Simulation summary

AcScTeO6 in P312, (11-20) face, 5.4 Å film by HISS → ionization energy 8.21 eV
Ba2SrCl6 in Immm, (100) surface, 10.1 Å film by r²SCAN → ionization energy 6.51 eV
Cs2SnBr4I2 in I4/mmm, (100) face, 11.9 Å film by HISS → ionization energy 7.39 eV
Pb3SeTe2 in C2/c, (010) surface, 6.7 Å film by r²SCAN → ionization energy 4.43 eV